{"compound": "half-Heusler BiGdPd", "method": "r²SCAN+rVV10", "mean spins with what they induce (Gd) [μB]": 7}
{"compound": "orthorhombic MnN₃Zn₂", "space_group": "Cmc2₁, no. 36", "method": "r²SCAN", "mean spins with what they induce (Mn) [μB]": 2}
{"compound": "MnGa2AsO8", "space_group": "Cmmm", "method": "r²SCAN", "mean spins with what they induce (Mn) [μB]": 2.24}
{"compound": "trigonal F₆K₂Rh", "space_group": "P3̄m1, no. 164", "method": "r²SCAN", "mean spins with what they induce (Rh) [μB]": 1}
{"compound": "monoclinic FeNaS₂", "space_group": "C2/m, no. 12", "method": "r²SCAN", "mean spins with what they induce (Fe) [μB]": 4.03}
{"compound": "orthorhombic CoFeO₅P", "space_group": "Pnma, no. 62", "method": "r²SCAN+U", "mean spins with what they induce (Co) [μB]": 3, "mean spins with what they induce (Fe) [μB]": 5}
{"compound": "monoclinic Co₃Li₄NiO₁₆P₄", "space_group": "Pm, no. 6", "method": "r²SCAN+U", "mean spins with what they induce (Ni) [μB]": 2}
{"compound": "YTi", "space_group": "Pbcm", "method": "r²SCAN", "remark": "With all its spins parallel, the crystal lies 41 meV per spin above this order in r2SCAN, which is far less than in the model. So its spins don't follow the model, and none of these values can be relied on", "mean spins with what they induce (Ti) [μB]": 0.74}